formula & space group & case & method & undoped Seebeck coefficient at room temperature on which both scattering models agree [μV/K] \\
\hline
calcium terbium bismuth telluride (CaTbBiTe) & #123 & temperature: 300 & DFT (PBEsol) & -7 \\
Li-Y-Bi compound Li3YBi2 & #164 & temperature: 300 & r2SCAN meta-GGA & 0 \\
Rb-Li-Cd-Bi compound RbLiCd2Bi2 & #164 & temperature: 300 & r2SCAN meta-GGA & -57 \\